Simulation summary

amorphous oxide with a metal composition of In:Ga:Zn = 1:1:4, Zn atom (bonded to 5 O; 3.79 Å from the defect) at an O vacancy (charge 0; the missing O was bonded to 2 In and 2 Zn; nearest metals In at 1.5 Å, Zn at 1.8 Å, Zn at 2.2 Å, Ga at 3.0 Å and In at 3.1 Å) by HSE06 on r2SCAN geometries (remark: such values missed their lab check; a learned potential made the glass) -> ⁶⁷Zn NMR quadrupolar coupling parameter C_Q -28.5 MHz
galena (lead sulfide) [Fm3̄m], iridium dopant on a lead site (IrPb) by r2SCAN+rVV10 -> Bader charge of the Ir atom in charge state +1 0.65 e, Bader charge of the Ir atom in charge state -3 -0.37 e
Be-substituted 3C-SiC (F-43m) at a doping level of 1.5×10²¹ atoms/cm³ (3.12% of Si lattice positions), neutral dopants in a periodic supercell, lattice constants fixed at the undoped r2SCAN values, 3m site symmetry, without SOC by LAK on r2SCAN geometries (remark: the same calculation in HSE06 missed its lab check; another form is close in energy, and other methods may prefer it; the band is ill-defined at some k-points) -> hole Drude effective mass 0.746 m_e, unscreened plasma energy ħω_p 1.67 eV
Al2O3 [R-3c], cleavage on the (10-14) plane, corundum-type structure, a cut that shares one atomic plane's atoms between the two sides, with O outermost on both sides by r²SCAN (remark: this cut was chosen for its relaxed work, and a flat one may break fewer bonds; on a k-mesh that may miss the band edges) -> calculated Eg (rigid opening δ = 0.15 Å) 6.97 eV, calculated Eg (rigid opening δ = 0.3 Å) 6.47 eV, calculated Eg (rigid opening δ = 0.45 Å) 5.89 eV, calculated Eg (rigid opening δ = 0.49 Å) 5.73 eV, calculated Eg (rigid opening δ = 0.6 Å) 5.27 eV, calculated Eg (rigid opening δ = 0.8 Å) 4.40 eV
niobium trialuminide [I4/mmm], vacancy-mediated zinc diffusion, substitutional on the Al site, paired with an Al vacancy, chemical potentials limited by the elemental phases or spontaneous vacancy formation, competing compounds neglected by RPBE on r2SCAN geometries (remark: the same calculation in r2SCAN missed its lab check; diffusion in real samples may be far faster) -> activation energy of diffusion with equilibrium vacancies, Nb-rich 2.60 eV, activation energy of diffusion with equilibrium vacancies, Al-rich 3.16 eV
cubic gallium arsenide, palladium dopant on a gallium site (PdGa), overall spin moment 3 μB when the defect charge is 0, 2 μB when it is -1 by DD-r2SCAN (remark: the spin is unsure) -> generalised configuration coordinate offset ΔQ between the 0 and -1 charge states 2.65 amu^½ Å, maximum displacement of any atom between the q = 0 and q = -1 geometries 0.09 angstrom
amorphous In-Ga-Zn oxide (In:Ga:Zn = 1:1:2), O atom (bonded to 1 In, 1 Ga and 2 Zn; 3.06 Å from the defect) at interstitial H (charge -1; as a hydroxyl; nearest metals Ga at 2.3 Å, Zn at 2.4 Å, In at 3.0 Å, Ga at 3.1 Å and In at 3.1 Å) by LAK on r2SCAN geometries (remark: such values missed their lab check; a learned potential made the glass; it may ionize in a larger cell; metals trap two of the electrons, and in HSE06 such forms are almost never as stable as charge +1) -> C_Q (e²qQ/h) of ¹⁷O -2.83 MHz
a free-standing (111) film of 5 cation layers cut from non-polar orthorhombic (Pbcn) Hf0.5Zr0.5O2, indexed on a 4.9 × 5.7 × 5.2 Å cell, Hf and Zr in alternate planes, with 2 × (O replaced by NH) on each face per 48 Å² cell by one-shot HSE06 on r2SCAN+rVV10 orbitals and geometries (remark: not checked against measurements; it may have no barrier to the lower form; sensitive to the arrangement of H; only metastable; the k-mesh can miss a band edge) -> ionization energy (IE) on the side with the higher vacuum energy 6.33 eV, ionisation energy on the lower-vacuum-level side 6.19 eV, electron affinity (E_vac − EC), higher-E_vac face 1.58 eV, electron affinity Eea of the termination with the lower vacuum energy 1.44 eV, calculated energy band gap (counting any surface states) 4.75 eV
amorphous SiO₂ slab bearing 4.1 OH per square nanometer of surface, band of the antisymmetric C-H stretch of CH3 bonded to O (6 modes per cell) at the reacting site before the step O-H* + O-Hf(OMe)3* → (O)2Hf(OMe)2* + MeOH (earlier: Hf(OMe)4 monomer binds at O-H and loses OMe as MeOH), slab model with a cell area of 1.5 nm² by r2SCAN+rVV10 (remark: not checked against measurements; one small patch, and a learned potential made the glass) -> IIR per cell (E ⊥ surface) 28 km/mol
SiF(ads) → F(ads) + Si(ads) on Si-terminated HfSi(210) in the b < c < a axis setting by harmonic transition-state theory on r2SCAN+rVV10//rev-vdW-DF2 (remark: the same calculation in rev-vdW-DF2 missed its lab check on barriers) -> log₁₀ of the forward rate constant kf (s⁻¹) at 200 °C 10.9, log₁₀ of the forward rate constant kf (s⁻¹) at 300 °C 11.2, log₁₀ of the forward rate constant kf (s⁻¹) at 400 °C 11.5, log10 of the backward rate constant in site⁻¹ s⁻¹ at 300 °C and unit coverages 4.4
Zn2SnO4 (P4122) with Ge on 12.5% of the Zn sites (3.1×10²¹ cm⁻³), periodic array of neutral dopants, site beside 4 O, at the undoped r2SCAN lattice, site symmetry 2, no spin-orbit coupling by r²SCAN (remark: not checked against measurements; another form is close in energy, and other methods may prefer it) -> calculated average energy of the dopant-induced band in the gap above Ev 1.90 eV, calculated E_bottom(in-gap impurity band) − EV 0.81 eV, calculated in-gap impurity band maximum above the valence band edge 2.42 eV, proportion of in-gap impurity band states occupied by electrons 100 %, in-gap IB weight on Ge 30 %, projection of the in-gap impurity band onto the atoms adjacent to Ge 49 %
baddeleyite-type hafnium oxide, indium-zirconium pair (InHf–ZrHf), charge +1, spin 1, about C1 symmetry, nucleus: In with 6 O at 2.08 to 2.33 Å, part of the defect, 2.2 Å from the atom with the most spin by PBEsol on HSE06 geometries (remark: the isotropic part lacks core polarization) -> A_iso(¹¹⁵In) -76.7 MHz, axial component of the ¹¹⁵In hyperfine tensor, (A∥ − a_iso)/2 1.55 MHz
hydroxylated anatase TiO2(001), with 4.7 terminal OH per nm², reaction O-H* + AlCl3 → O-AlCl2* + HCl (first ligand exchange), 1.28 nm² cell by r2SCAN+rVV10 -> ZPE contribution to the surface reaction barrier Ea, referenced to the adsorbed reactant -0.13 eV, ZPE correction to the apparent activation barrier, measured from the separated reactants -0.09 eV, zero-point vibrational contribution to ΔE_ads in the pre-reaction state 0.04 eV, ZPE correction to the reaction energy, separated reactants → separated products -0.08 eV
wurtzite aluminum nitride [P6₃mc], lithium-vacancy pair (LiAl–VN), charge -2, spin 1/2, about Cs symmetry, nucleus: N with 4 Al at 1.88 to 1.92 Å, 1.92 Å from the atom with the most spin, mean of 2 alike by HSE06 -> isotropic ¹⁴N hfcc 16.1 MHz, axial part b of the ¹⁴N hyperfine interaction (A∥ = a_iso + 2b) 1.26 MHz, quadrupolar coupling constant CQ for nitrogen-14 0.10 MHz, quadrupole asymmetry parameter 0.38, Voronoi spin population of the atom 0.030 electrons, PAW-sphere s spin population of the atom 0.005 electrons
CH₂CN(ads) on RuAl(110) with Al/Ru termination by RPBE//rev-vdW-DF2 (remark: the same calculation in rev-vdW-DF2 missed its lab check) -> ΔEf (vs. CH₄(g), NH₃(g), H₂(g)) 3.41 eV
wz-GaN with a cation-site Gd concentration of 33.3%, biaxially strained (-1%) (0001) film, single Ga₃₂Gd₁₆N₄₈ SQS, coherent polarization reversal through the layered hexagonal phase by PBEsol (remark: the same calculation in r2SCAN+rVV10 missed its lab check; real films switch at far lower fields) -> intrinsic coercive field from the maximum slope of the switching path, forward 30.9 MV/cm, theoretical intrinsic coercivity from the steepest slope of the polarization-reversal path, backward 32.8 MV/cm
Si0.5Ge0.5(100), with OH on each dimer's Si and H on its Ge, on alternate sides of the row, N atom (in C6H18N3Ti; bonded to 2 C and Ti; one of 3 alike) of the adsorbed product of the step O-H* + Ti(NMe2)4 → O-Ti(NMe2)3* + HNMe2, coverage 0.82 per nm² by r2SCAN on r2SCAN+rVV10 geometries (remark: one random arrangement of the alloy; the product may have lower forms) -> Bader charge on N in the ground state -1.24 e, Bader charge of N with the core hole (hole charge included) -1.19 e, adsorbate's uptake of Bader electrons in response to core ionisation (overstates the charge transfer) 0.16
clean Ni(111), ordered monolayer of the phosphonic acid C11H26NO3P (R-PO(OH)2 → RPO3H* + ½ H2, R = 11-aminoundecyl), 3.85 molecules/nm², 1 per cell by optB88-vdW on rev-vdW-DF2 geometries (remark: this kind of calculation missed its lab check; such changes were mostly too negative; noisy by about 0.05 eV) -> work function difference (coated minus uncoated) -1.72 eV
bixbyite In2O3 [Ia-3], Ge on In's site next to N on O's site, charge +3, C1 symmetry by PBEsol at r2SCAN's lattice -> d(N–O) at the defect 1.343 angstrom
hydroxylated hexagonal La2O3(0001), with 10.0 OH per nm², surface O atom (bonded to H and 2 La; accepting an H bond from O, donating an H bond to O; 0.4 Å below the adsorbate-free surface's top heavy atom) beside the adsorbed product of the step OH* + H2O2 → OOH* + H2O, coverage 0.83 per nm² by r2SCAN ΔSCF on r2SCAN+rVV10 geometries (remark: its lab check passed, but had no case like this; one of several forms of this termination; the surface is metastable, as it has a lower form; the product may have lower forms; a little less sure, as it converged slowly) -> EB(O 1s) (adsorbate-free surface E_vac = 0, calibrated to one experimental line) 534.42 eV
Ta(CO)2 adsorbed on N-terminated ε-TaN(10-11) by rev-vdW-DF2 (remark: this method missed its lab check) -> formation energy w.r.t. Ta(s) + CH₄(g) + H₂O(g) + H₂(g) 1.26 eV
CH₃OH on Ir(111) with 1.9 hfac nm⁻² preadsorbed, 1.61 nm² cell, hfac: hexafluoroacetylacetonate by optB88-vdW//rev-vdW-DF2 (remark: the same calculation in rev-vdW-DF2 missed its lab check on clean surfaces; the clean surface's cell may differ in width) -> E_ads − E_ads(clean surface), positive if weaker -0.28 eV
Ga7AlAs8 [F-43m], Ti on Al's site, an ordered alloy by r²SCAN -> Bader charge of the Ti atom in charge state +1 1.55 e, Bader charge of the Ti atom in charge state 0 1.46 e, Bader charge of the Ti atom in charge state -1 1.29 e
diamond(100)-(2×1), with one H on each dimer atom, after replacing 1.0 H per nm² by Br, removal of one surface atom as CBr(g), in-plane supercell area: 1.01 nm2 by rev-vdW-DF2//r2SCAN+rVV10 (remark: not checked against measurements; an upper bound) -> removal energy at the easiest site found, with any ligands taken from the surface 9.31 eV